DFT results

Within SCAN, Nb<sub>3</sub>Ru<sub>2</sub>O<sub>10</sub> (space group P4<sub>2</sub>/mnm) (remark: the magnetic order is undecided) is found to have a largest atomic magnetic moment of 0.31 μ_B, a μ<sub>0M</sub> of 0.07 T, a magnitude of the spin polarization at the Fermi level of 100 % and an energy advantage of parallel spin alignment over the best alternative arrangement of 3 meV per magnetic atom.

MgCu<sub>2</sub>SiTe<sub>4</sub> (space group I-42m) was studied in HSE06 hybrid DFT, where its theoretical minimum vertical gap between the valence and conduction bands equals 1.62 eV and its theoretical band-gap energy (incl. SOC) equals 1.34 eV.

Ga<sub>2</sub>Rh<sub>3</sub>Ca (30-31) (space group P6/mmm) was studied in r2SCAN meta-GGA, where its surface energy γ equals 1.56 J/m².

Within r2SCAN meta-GGA, BAs<sub>3</sub>N (space group P1) is found to have a calculated density of 3.65 g/cm³, a ΔE vs. competing phases of 32 meV atom⁻¹ and a cohesive energy E<sub>c</sub> of 4.44 eV per atom.